Task: estimate the HSE06+D3 result for CuHg2GaTe4 (Pmn21).
Answer: magnetic moment 0.00 μB per atom

Q: What does r²SCANh give for SnBaO2 (Pbcm, orthorhombic)?
A: The magnetic moment is 0.00 μB per atom.